Simulation summary

| compound | space group | method | result | experiment |
|---|---|---|---|---|
| MoRe2Os | Pmm2 | r²SCAN | crystal density 18.54 g/cm³; ΔE vs. competing phases 130 meV per atom; cohesion energy 7.14 eV per atom; electronic DOS g(E_F) 0.82 per eV per atom | - |
| Cu3TiTa3O11 | P6322 | r2SCAN+U | crystal density 7.69 g/cm³; ΔE vs. competing phases 27 meV per atom | - |
| KAg5Si3O9 | P212121 | r²SCAN | crystal density 5.16 g/cm³; ΔE vs. competing phases 52 meV per atom; cohesion energy 4.75 eV per atom | - |
| Ta2WMoN2 | P4mm | r²SCAN | crystal density 14.98 g/cm³; ΔE vs. competing phases 49 meV per atom; cohesion energy 7.37 eV per atom; electronic DOS g(E_F) 0.23 per eV per atom | - |
| Ni10Ge3O16 | R-3m | r2SCAN+U | crystal density 6.18 g/cm³; ΔE vs. competing phases -3 meV per atom | - |
| Sr2TiSiN4 | Pca21 | r²SCAN | crystal density 4.43 g/cm³; ΔE vs. competing phases 92 meV per atom; cohesion energy 5.42 eV per atom | - |
| hexagonal ErInO3 | - | r²SCAN | crystal density 8.01 g/cm³; ΔE vs. competing phases 15 meV per atom | - |
| Cs4ZnBeSn2Te8 | Cc | r²SCAN | crystal density 4.69 g/cm³; ΔE vs. competing phases 2 meV per atom; cohesion energy 2.84 eV per atom | - |
| scheelite-type AgReO4 | - | r2SCAN+rVV10 | crystal density 7.36 g/cm³; ΔE vs. competing phases -151 meV per atom; cohesion energy 5.19 eV per atom | density = 7.05 g/cm³ (298 K) |
| Nb4MoC5 | R-3m | r²SCAN | crystal density 7.92 g/cm³; ΔE vs. competing phases 71 meV per atom; cohesion energy 7.42 eV per atom; electronic DOS g(E_F) 0.42 per eV per atom | - |
| CoNi7B8 | Cmm2 | r²SCAN | crystal density 7.35 g/cm³; ΔE vs. competing phases 4 meV per atom; cohesion energy 5.68 eV per atom; electronic DOS g(E_F) 0.31 per eV per atom | - |
| CuRhO2 | P3m1 | r2SCAN+U | crystal density 7.47 g/cm³; ΔE vs. competing phases 152 meV per atom | - |
| MgMn4S5 | R-3m | r²SCAN | crystal density 3.87 g/cm³; ΔE vs. competing phases 42 meV per atom; cohesion energy 4.13 eV per atom | - |
| AlN | Pmn21 | r²SCAN | crystal density 3.23 g/cm³; ΔE vs. competing phases 19 meV per atom; cohesion energy 5.80 eV per atom | AlN (P63mc): cohesive energy = 1113 kJ/mol (heats of formation); AlN (phase not stated): density = 3.26 g/cm³ (298 K, hexagonal) |
| AlTiO3 | C2 | r2SCAN+U | crystal density 4.23 g/cm³; ΔE vs. competing phases 52 meV per atom | - |
| KHfTe2 | R-3m | r²SCAN | crystal density 6.32 g/cm³; ΔE vs. competing phases 50 meV per atom; cohesion energy 3.99 eV per atom; electronic DOS g(E_F) 0.51 per eV per atom | - |
| SrNi7Al6O18 | P-1 | r2SCAN+U | crystal density 5.16 g/cm³; ΔE vs. competing phases 57 meV per atom | - |
| InSn2Te2Se | Imm2 | r²SCAN | crystal density 6.24 g/cm³; cohesion energy 2.98 eV per atom; electronic DOS g(E_F) 0.342 per eV per atom | - |
| NaLiYScSeS3 | R-3m | r²SCAN | crystal density 3.36 g/cm³; ΔE vs. competing phases 24 meV per atom; cohesion energy 4.80 eV per atom | - |
| Pt2SiS6 | R-3 | r2SCAN+rVV10 | crystal density 5.94 g/cm³; ΔE vs. competing phases -22 meV per atom; cohesion energy 4.52 eV per atom | - |
| CaYSe2 | P4/mmm | r²SCAN | crystal density 4.83 g/cm³; ΔE vs. competing phases 20 meV per atom; cohesion energy 4.96 eV per atom; electronic DOS g(E_F) 0.29 per eV per atom | - |
| Y3C6Te4 | P-3m1 | rev-vdW-DF2 | crystal density 4.93 g/cm³; ΔE vs. competing phases 60 meV per atom; electronic DOS g(E_F) 0.15 per eV per atom | - |
| Ca2LuO2N | I4/mmm | r²SCAN | crystal density 6.12 g/cm³; ΔE vs. competing phases 49 meV per atom; cohesion energy 5.95 eV per atom | - |
| NiIr2 | Pnma | HSE | crystal density 18.48 g/cm³; ΔE vs. competing phases 113 meV per atom | - |